First-principles data

Crystal, Symmetry, System, Method, Remark, Result
Ba3V2O8, R-3m, -, DFT-r2SCAN, -, highest mode slope 4.1 cm-1/GPa; highest mode Gruneisen parameter 0.37; least Gruneisen parameter of modes from 50 cm-1 0.19; bulk modulus 78 GPa
I1 S8 Si2 Tb3, C2/c, -, DFT-r2SCAN, -, "rms displacement at 298 K (Tb, a) 0.104 Å; rms displacement at 298 K (Tb, b) 0.097 Å; rms displacement at 298 K (Tb, c) 0.103 Å; rms displacement at 298 K (Si, a) 0.092 Å; rms displacement at 298 K (Si, b) 0.091 Å; rms displacement at 298 K (Si, c) 0.081 Å"
AgAs2, P21/c, electrons, r2SCAN with spin–orbit coupling, "The undoped crystal's own electrons and holes change the coefficient by 10 μV/K or more up to 10¹⁸ per cm³ at 600 K and up to 10¹⁹ at 900 K, and the second set's often at heavier doping and lower temperature too. Those values hang on the gap, and on giving electrons and holes the same relaxation time. r2SCAN usually makes a gap too narrow. HSE06 gives these bands a gap of 0.95 eV", Seebeck coefficient at 300 K (doping 1e+18 per cm³) -452 μV/K; Seebeck coefficient at 300 K (doping 1e+19 per cm³) -263 μV/K; Seebeck coefficient at 300 K (doping 1e+20 per cm³) -130 μV/K; Seebeck coefficient at 300 K (doping 1e+21 per cm³) -45 μV/K
strontium nitride bromide (Sr2NBr), R-3m, positive charge carriers (holes), r2SCAN with spin–orbit coupling, "The holes are so heavy that they may hop rather than move in bands, which the calculation assumes", Seebeck coefficient at 600 K (doping 1e+18 per cm³) 938 μV/K; Seebeck coefficient at 600 K (doping 1e+19 per cm³) 740 μV/K; Seebeck coefficient at 600 K (doping 1e+20 per cm³) 542 μV/K; Seebeck coefficient at 600 K (doping 1e+21 per cm³) 343 μV/K